Relaxed structures from a DFT study of interstitial Be at the Ga core of the 30° Shockley partial in GaSb (F-43m)

They can include metastable forms and reference structures, such as a clean host or a free molecule. Learned potentials proposed many of the starting structures, and made any amorphous part.

The defect in the perfect supercell (BeGa288Sb288), relaxed in r2SCAN:
577
Lattice="22.5373 -21.2484 0 22.5373 21.2484 0 0 0 17.3492" pbc="T T T"
Sb 22.538 -18.593 0.002
Ga 25.042 -17.707 0.001
Sb 17.529 -15.051 0.002
Sb 25.042 -15.051 0.002
Ga 20.033 -14.166 0.002
Ga 27.547 -14.166 0.002
Sb 12.521 -11.508 0.001
Sb 20.032 -11.51 0.002
Sb 27.547 -11.51 0.002
Ga 15.024 -10.623 0.001
Ga 22.535 -10.625 0.003
Ga 30.051 -10.624 0.003
Sb 15.024 -7.967 0.001
Sb 22.53 -7.969 0.005
Sb 30.056 -7.968 0.002
Ga 10.017 -7.082 0
Ga 17.528 -7.082 0.002
Ga 25.032 -7.083 0.009
Ga 32.562 -7.082 0.009
Sb 10.018 -4.426 0.001
Sb 17.529 -4.426 0.002
Sb 25.038 -4.426 0.005
Sb 32.555 -4.426 0.01
Sb 40.074 -4.436 0.003
Ga 5.01 -3.541 0
Ga 12.521 -3.54 0.001
Ga 20.032 -3.54 0.002
Ga 27.541 -3.541 0.008
Ga 35.062 -3.546 0.01
Sb 5.01 -0.885 0.001
Sb 12.521 -0.885 0.001
Sb 20.033 -0.885 0.001
Sb 27.545 -0.884 0.005
Sb 35.062 -0.889 0.002
Sb 42.572 -0.888 0.001
Ga 0.001 -0.001 0
Ga 7.513 0.001 0.001
Ga 15.025 0.001 0.001
Ga 22.537 0.001 0.002
Ga 30.048 0.004 0.008
Ga 37.564 0 0.003
Sb 7.513 2.656 0.001
Sb 15.025 2.656 0
Sb 22.538 2.657 0.001
Sb 30.049 2.659 0.004
Sb 37.563 2.656 0.002
Ga 10.017 3.544 0.001
Ga 17.53 3.541 0.001
Ga 25.041 3.542 0.002
Ga 40.067 3.541 0.001
Ga 32.551 3.55 0.008
Sb 10.019 6.199 0.001
Sb 17.531 6.196 0.001
Sb 25.042 6.198 0
Sb 32.553 6.204 0.004
Ga 12.524 7.082 0.002
Ga 20.034 7.085 -0.001
Ga 27.546 7.084 0.001
Ga 35.058 7.085 0.002
Sb 12.533 9.737 0.006
Sb 20.033 9.74 -0.001
Sb 27.547 9.739 -0.001
Ga 22.537 10.623 -0.001
Ga 30.05 10.625 0
Sb 22.541 13.279 0
Sb 30.051 13.281 -0.001
Ga 25.044 14.166 -0.001
Sb 25.044 16.822 0
Ga 20.036 17.704 0.001
Ga 36.336 -7.1 2.117
Ga 21.285 -17.707 2.17
Sb 21.285 -15.051 2.17
Sb 28.799 -15.051 2.17
Ga 16.276 -14.165 2.17
Ga 23.79 -14.166 2.17
Sb 16.276 -11.51 2.17
Sb 23.789 -11.51 2.171
Sb 31.304 -11.509 2.171
Ga 11.268 -10.623 2.17
Ga 18.779 -10.624 2.171
Ga 26.293 -10.624 2.17
Sb 11.268 -7.968 2.17
Sb 18.777 -7.968 2.171
Sb 26.294 -7.968 2.171
Sb 33.818 -7.964 2.176
Ga 13.772 -7.082 2.17
Ga 21.28 -7.082 2.173
Ga 28.8 -7.084 2.17
Sb 6.262 -4.426 2.168
Sb 13.773 -4.426 2.17
Sb 21.283 -4.426 2.171
Sb 28.798 -4.428 2.174
Sb 36.312 -4.439 2.176
Ga 8.766 -3.54 2.169
Ga 16.276 -3.541 2.17
Ga 23.787 -3.54 2.173
Ga 31.302 -3.541 2.176
Ga 38.813 -3.544 2.163
Sb 1.253 -0.886 2.169
Sb 8.766 -0.885 2.17
Sb 16.277 -0.885 2.169
Sb 23.789 -0.884 2.172
Sb 31.302 -0.886 2.174
Sb 38.816 -0.888 2.17
Ga 3.757 0 2.169
Ga 11.27 0.001 2.17
Ga 18.781 0 2.17
Ga 26.292 0.001 2.173
Ga 33.807 -0.003 2.171
Ga 41.319 -0.001 2.169
Sb 3.757 2.656 2.17
Sb 11.27 2.657 2.169
Sb 18.782 2.655 2.168
Sb 26.293 2.657 2.171
Sb 33.807 2.654 2.171
Sb 41.319 2.655 2.17
Ga 6.261 3.541 2.17
Ga 13.774 3.541 2.169
Ga 21.285 3.542 2.169
Ga 28.797 3.543 2.172
Ga 36.31 3.541 2.17
Sb 13.775 6.196 2.169
Sb 21.286 6.198 2.168
Sb 28.797 6.199 2.17
Sb 36.31 6.197 2.17
Ga 8.765 7.083 2.17
Ga 16.275 7.094 2.162
Ga 23.79 7.082 2.169
Ga 31.3 7.087 2.171
Sb 23.791 9.738 2.167
Sb 31.301 9.741 2.17
Sb 16.272 9.751 2.155
Ga 11.269 10.629 2.166
Ga 18.779 10.627 2.166
Ga 26.294 10.624 2.168
Sb 18.769 13.282 2.155
Sb 26.297 13.28 2.167
Ga 21.276 14.164 2.162
Ga 28.8 14.166 2.168
Sb 21.288 16.82 2.169
Ga 23.791 17.706 2.168
Sb 22.538 -18.593 4.338
Ga 25.042 -17.707 4.338
Sb 17.529 -15.051 4.338
Sb 25.041 -15.052 4.339
Ga 20.033 -14.165 4.339
Ga 27.545 -14.166 4.338
Sb 12.52 -11.51 4.338
Sb 20.032 -11.51 4.339
Sb 27.545 -11.51 4.339
Ga 15.024 -10.624 4.338
Ga 22.536 -10.624 4.339
Ga 30.049 -10.626 4.338
Sb 15.022 -7.968 4.339
Sb 22.535 -7.968 4.339
Sb 30.051 -7.969 4.34
Ga 10.016 -7.082 4.338
Ga 17.525 -7.082 4.339
Ga 25.04 -7.083 4.339
Ga 32.557 -7.086 4.339
Sb 10.017 -4.427 4.338
Sb 17.528 -4.426 4.339
Sb 25.04 -4.427 4.34
Sb 32.555 -4.429 4.343
Sb 40.066 -4.429 4.333
Ga 5.01 -3.541 4.337
Ga 12.521 -3.541 4.338
Ga 20.032 -3.54 4.34
Ga 27.544 -3.542 4.341
Ga 35.06 -3.545 4.338
Sb 5.009 -0.886 4.338
Sb 12.521 -0.885 4.338
Sb 20.033 -0.884 4.339
Sb 27.546 -0.886 4.34
Sb 35.06 -0.888 4.34
Sb 42.571 -0.887 4.337
Ga 0 -0.001 4.338
Ga 7.513 0 4.338
Ga 15.026 -0.001 4.338
Ga 22.537 0.002 4.34
Ga 30.049 0 4.341
Ga 37.563 0 4.337
Sb 7.513 2.655 4.338
Sb 15.026 2.654 4.337
Sb 22.537 2.657 4.339
Sb 30.05 2.656 4.34
Sb 37.563 2.656 4.338
Ga 10.017 3.541 4.338
Ga 17.529 3.542 4.334
Ga 25.041 3.542 4.34
Ga 32.554 3.541 4.338
Ga 40.067 3.542 4.338
Sb 10.018 6.197 4.338
Sb 17.529 6.198 4.329
Sb 25.042 6.197 4.338
Sb 32.554 6.197 4.338
Ga 12.522 7.083 4.336
Ga 20.033 7.083 4.335
Ga 27.545 7.083 4.338
Ga 35.057 7.083 4.338
Sb 12.522 9.739 4.334
Sb 20.034 9.739 4.333
Sb 27.546 9.739 4.337
Ga 15.027 10.626 4.33
Ga 22.538 10.624 4.335
Ga 30.049 10.626 4.338
Sb 15.025 13.281 4.31
Sb 22.538 13.279 4.328
Sb 30.049 13.281 4.338
Ga 17.529 14.163 4.33
Ga 25.041 14.165 4.332
Sb 25.044 16.821 4.336
Ga 20.033 17.705 4.336
Ga 21.286 -17.707 6.507
Sb 21.285 -15.051 6.507
Sb 28.798 -15.052 6.507
Ga 16.276 -14.165 6.507
Ga 23.789 -14.166 6.507
Sb 16.276 -11.51 6.507
Sb 23.788 -11.51 6.507
Sb 31.302 -11.511 6.506
Ga 11.268 -10.624 6.506
Ga 18.78 -10.624 6.507
Ga 26.292 -10.625 6.507
Sb 11.268 -7.969 6.507
Sb 18.779 -7.968 6.507
Sb 26.291 -7.969 6.508
Sb 33.81 -7.972 6.507
Ga 13.771 -7.082 6.508
Ga 21.282 -7.082 6.506
Ga 28.796 -7.084 6.507
Ga 36.313 -7.087 6.48
Sb 6.26 -4.427 6.506
Sb 13.772 -4.427 6.507
Sb 21.284 -4.426 6.508
Sb 28.797 -4.428 6.51
Sb 36.315 -4.431 6.506
Ga 8.764 -3.542 6.507
Ga 16.276 -3.541 6.508
Ga 23.788 -3.541 6.508
Ga 31.301 -3.542 6.509
Ga 38.819 -3.543 6.503
Sb 1.253 -0.886 6.506
Sb 8.765 -0.886 6.507
Sb 16.277 -0.886 6.507
Sb 23.789 -0.885 6.508
Sb 31.302 -0.887 6.51
Sb 38.816 -0.886 6.506
Ga 3.757 0 6.506
Ga 11.269 -0.001 6.507
Ga 18.78 0.003 6.507
Ga 26.294 0 6.509
Ga 33.806 0 6.507
Ga 41.32 0 6.506
Sb 3.757 2.655 6.507
Sb 11.269 2.654 6.506
Sb 18.78 2.659 6.505
Sb 26.294 2.656 6.508
Sb 33.806 2.656 6.507
Sb 41.319 2.656 6.506
Ga 6.261 3.541 6.507
Ga 13.773 3.539 6.505
Ga 21.284 3.543 6.506
Ga 28.797 3.542 6.508
Ga 36.311 3.541 6.506
Sb 13.774 6.194 6.503
Sb 21.284 6.199 6.505
Sb 28.798 6.197 6.506
Sb 36.31 6.197 6.507
Ga 8.765 7.081 6.506
Ga 16.28 7.075 6.5
Ga 23.789 7.083 6.506
Ga 31.301 7.084 6.505
Sb 16.283 9.728 6.493
Sb 23.789 9.739 6.504
Sb 31.301 9.739 6.505
Ga 11.27 10.619 6.504
Ga 18.785 10.622 6.503
Ga 26.293 10.624 6.505
Sb 18.793 13.278 6.493
Sb 26.291 13.28 6.503
Ga 21.294 14.164 6.499
Ga 28.796 14.166 6.505
Sb 21.289 16.82 6.503
Ga 23.792 17.707 6.504
Sb 15.065 13.253 8.62
Sb 22.538 -18.593 8.675
Ga 25.042 -17.707 8.675
Sb 17.529 -15.051 8.675
Sb 25.041 -15.052 8.676
Ga 20.033 -14.165 8.676
Ga 27.546 -14.167 8.675
Sb 12.52 -11.509 8.675
Sb 20.032 -11.51 8.676
Sb 27.544 -11.511 8.675
Ga 15.024 -10.624 8.675
Ga 22.535 -10.624 8.676
Ga 30.049 -10.628 8.675
Sb 15.024 -7.968 8.676
Sb 22.533 -7.969 8.675
Sb 30.047 -7.971 8.678
Ga 10.015 -7.083 8.675
Ga 17.528 -7.082 8.676
Ga 25.035 -7.083 8.675
Ga 32.549 -7.083 8.668
Sb 10.017 -4.427 8.675
Sb 17.529 -4.427 8.676
Sb 25.039 -4.427 8.677
Sb 32.553 -4.428 8.679
Sb 40.075 -4.429 8.669
Ga 5.009 -3.542 8.675
Ga 12.521 -3.541 8.676
Ga 20.032 -3.54 8.676
Ga 27.544 -3.542 8.678
Ga 35.055 -3.539 8.667
Sb 5.009 -0.886 8.675
Sb 12.521 -0.886 8.676
Sb 20.033 -0.884 8.675
Sb 27.546 -0.886 8.678
Sb 35.06 -0.884 8.677
Sb 42.572 -0.885 8.675
Ga 0.002 0 8.675
Ga 7.513 -0.001 8.675
Ga 15.025 0 8.675
Ga 22.537 0.001 8.676
Ga 30.05 0.001 8.677
Ga 37.566 0 8.675
Sb 7.513 2.655 8.676
Sb 15.025 2.655 8.675
Sb 22.537 2.657 8.675
Sb 30.05 2.657 8.677
Sb 37.563 2.656 8.675
Ga 10.017 3.539 8.675
Ga 17.528 3.543 8.675
Ga 25.041 3.542 8.676
Ga 32.553 3.546 8.673
Ga 40.068 3.542 8.675
Sb 10.017 6.195 8.675
Sb 17.528 6.198 8.675
Sb 25.041 6.197 8.675
Sb 32.554 6.2 8.674
Ga 12.523 7.076 8.673
Ga 20.033 7.083 8.674
Ga 27.545 7.083 8.675
Ga 35.058 7.083 8.675
Sb 12.526 9.731 8.67
Sb 20.034 9.739 8.674
Sb 27.546 9.739 8.673
Ga 15.036 10.601 8.663
Ga 22.538 10.623 8.673
Ga 30.049 10.624 8.674
Sb 22.538 13.279 8.673
Sb 30.049 13.28 8.674
Ga 17.556 14.163 8.663
Ga 25.041 14.165 8.674
Sb 25.042 16.821 8.674
Ga 20.04 17.707 8.672
Ga 21.287 -17.706 10.844
Sb 28.795 -15.055 10.845
Sb 21.286 -15.05 10.844
Ga 16.278 -14.164 10.844
Ga 23.79 -14.166 10.844
Sb 16.277 -11.509 10.844
Sb 23.788 -11.51 10.845
Sb 31.298 -11.516 10.845
Ga 11.268 -10.624 10.844
Ga 18.781 -10.624 10.845
Ga 26.292 -10.626 10.844
Sb 11.268 -7.968 10.844
Sb 18.78 -7.968 10.845
Sb 26.285 -7.97 10.843
Sb 33.803 -7.988 10.837
Ga 13.772 -7.082 10.844
Ga 21.283 -7.082 10.845
Ga 28.786 -7.084 10.841
Ga 36.388 -7.137 10.813
Sb 6.261 -4.427 10.843
Sb 13.773 -4.427 10.844
Sb 21.284 -4.426 10.845
Sb 28.794 -4.428 10.849
Sb 36.329 -4.416 10.836
Ga 8.765 -3.541 10.844
Ga 16.277 -3.541 10.844
Ga 23.788 -3.54 10.845
Ga 31.296 -3.537 10.841
Ga 38.839 -3.535 10.844
Sb 1.253 -0.886 10.844
Sb 8.765 -0.885 10.844
Sb 16.277 -0.886 10.844
Sb 23.789 -0.885 10.845
Sb 31.302 -0.882 10.848
Sb 38.819 -0.88 10.845
Ga 3.757 -0.001 10.844
Ga 11.269 0 10.844
Ga 18.781 0.001 10.844
Ga 26.293 0.001 10.846
Ga 33.803 0.011 10.839
Ga 41.324 0.003 10.844
Sb 3.756 2.654 10.844
Sb 11.269 2.656 10.845
Sb 18.781 2.656 10.843
Sb 26.294 2.656 10.845
Sb 33.806 2.664 10.842
Sb 41.321 2.659 10.844
Ga 6.26 3.538 10.844
Ga 13.774 3.54 10.844
Ga 21.285 3.542 10.844
Ga 28.797 3.542 10.845
Ga 36.312 3.543 10.843
Sb 13.774 6.195 10.844
Sb 21.285 6.198 10.843
Sb 28.798 6.198 10.844
Sb 36.311 6.199 10.844
Ga 8.763 7.077 10.844
Ga 16.277 7.084 10.845
Ga 23.789 7.083 10.843
Ga 31.302 7.084 10.843
Sb 16.278 9.742 10.846
Sb 23.79 9.738 10.842
Sb 31.302 9.739 10.843
Ga 11.27 10.6 10.843
Ga 18.784 10.623 10.844
Ga 26.294 10.624 10.842
Sb 18.78 13.279 10.845
Sb 26.294 13.28 10.842
Ga 21.286 14.164 10.844
Ga 28.798 14.166 10.843
Sb 21.288 16.82 10.843
Ga 23.791 17.706 10.843
Sb 22.536 -18.594 13.013
Ga 25.04 -17.711 13.014
Sb 25.038 -15.056 13.014
Sb 17.533 -15.045 13.013
Ga 20.036 -14.162 13.014
Ga 27.541 -14.175 13.014
Sb 12.521 -11.509 13.012
Sb 20.034 -11.507 13.014
Sb 27.535 -11.521 13.015
Ga 15.025 -10.624 13.013
Ga 22.538 -10.623 13.014
Ga 30.038 -10.647 13.016
Sb 15.024 -7.968 13.013
Sb 22.535 -7.967 13.014
Sb 29.991 -7.995 13.024
Ga 10.017 -7.082 13.012
Ga 17.528 -7.082 13.013
Ga 25.039 -7.082 13.015
Sb 10.017 -4.426 13.013
Sb 17.529 -4.427 13.013
Sb 25.039 -4.426 13.015
Sb 32.541 -4.415 13.026
Sb 40.074 -4.429 13.016
Ga 5.01 -3.541 13.012
Ga 12.521 -3.54 13.013
Ga 20.032 -3.54 13.014
Ga 27.543 -3.54 13.018
Sb 5.009 -0.885 13.013
Sb 12.521 -0.885 13.013
Sb 20.033 -0.885 13.013
Sb 27.545 -0.884 13.016
Sb 42.572 -0.887 13.013
Sb 35.065 -0.818 13.024
Ga 0.001 -0.001 13.013
Ga 7.513 0.001 13.013
Ga 15.025 0 13.013
Ga 22.537 0.001 13.014
Ga 30.048 0.003 13.017
Ga 37.582 0.02 13.017
Sb 7.513 2.656 13.013
Sb 15.026 2.655 13.013
Sb 22.537 2.656 13.013
Sb 30.049 2.658 13.014
Sb 37.571 2.67 13.014
Ga 10.017 3.542 13.013
Ga 17.529 3.543 13.011
Ga 25.041 3.542 13.014
Ga 32.553 3.544 13.014
Ga 40.074 3.55 13.013
Sb 10.017 6.197 13.013
Sb 17.529 6.198 13.013
Sb 25.042 6.197 13.012
Sb 32.554 6.199 13.012
Ga 12.522 7.08 13.013
Ga 20.033 7.083 13.012
Ga 27.546 7.083 13.012
Ga 35.058 7.084 13.013
Sb 12.527 9.734 13.015
Sb 20.034 9.739 13.013
Sb 27.546 9.739 13.011
Ga 15.032 10.621 13.021
Ga 22.538 10.624 13.01
Ga 30.05 10.625 13.012
Sb 22.538 13.28 13.012
Sb 30.05 13.281 13.011
Ga 17.538 14.163 13.02
Ga 25.042 14.165 13.01
Sb 25.044 16.821 13.012
Ga 20.038 17.706 13.013
Ga 32.496 -7.135 13.067
Ga 35.142 -6.252 13.146
Ga 35.09 -3.466 13.066
Sb 15.032 13.279 13.131
Ga 21.285 -17.709 15.182
Sb 21.285 -15.052 15.183
Sb 28.8 -15.05 15.183
Ga 16.278 -14.163 15.182
Ga 23.788 -14.167 15.183
Sb 16.277 -11.508 15.182
Sb 23.787 -11.511 15.183
Sb 31.308 -11.504 15.184
Ga 11.269 -10.623 15.181
Ga 18.781 -10.623 15.182
Ga 26.291 -10.626 15.185
Sb 11.269 -7.968 15.181
Sb 18.78 -7.968 15.182
Sb 26.279 -7.97 15.19
Sb 33.915 -7.969 15.245
Ga 13.773 -7.082 15.182
Ga 21.284 -7.082 15.183
Ga 28.777 -7.084 15.2
Be 36.339 -7.097 15.223
Sb 36.347 -4.522 15.245
Sb 6.262 -4.426 15.181
Sb 13.773 -4.426 15.182
Sb 21.284 -4.426 15.182
Sb 28.791 -4.427 15.188
Ga 8.766 -3.54 15.181
Ga 16.277 -3.541 15.182
Ga 23.788 -3.54 15.184
Ga 31.291 -3.533 15.202
Ga 38.82 -3.547 15.187
Sb 1.254 -0.886 15.181
Sb 8.766 -0.885 15.182
Sb 16.277 -0.885 15.181
Sb 23.789 -0.884 15.183
Sb 31.301 -0.878 15.188
Sb 38.813 -0.89 15.184
Ga 3.758 0 15.182
Ga 11.269 0.001 15.182
Ga 18.781 0.001 15.181
Ga 26.293 0.001 15.185
Ga 33.801 0.021 15.2
Ga 41.319 -0.003 15.182
Sb 3.757 2.656 15.182
Sb 11.269 2.657 15.182
Sb 18.781 2.657 15.18
Sb 26.294 2.657 15.183
Sb 33.804 2.671 15.189
Sb 41.318 2.654 15.182
Ga 6.261 3.542 15.182
Ga 13.773 3.542 15.181
Ga 21.285 3.542 15.181
Ga 28.797 3.543 15.184
Ga 36.312 3.545 15.184
Sb 13.774 6.197 15.182
Sb 21.286 6.198 15.18
Sb 28.798 6.199 15.181
Sb 36.311 6.2 15.182
Ga 8.768 7.087 15.182
Ga 16.279 7.083 15.184
Ga 23.79 7.083 15.181
Ga 31.302 7.085 15.181
Sb 16.277 9.737 15.192
Sb 23.79 9.739 15.18
Sb 31.302 9.74 15.18
Ga 11.28 10.618 15.188
Ga 18.78 10.628 15.179
Ga 26.294 10.624 15.18
Sb 18.785 13.284 15.193
Sb 26.295 13.28 15.179
Ga 21.288 14.164 15.183
Ga 28.799 14.166 15.18
Sb 21.29 16.82 15.181
Ga 23.792 17.707 15.18
Sb 14.964 13.325 17.233
Ga 15.024 10.675 17.345
Ga 17.481 14.152 17.346
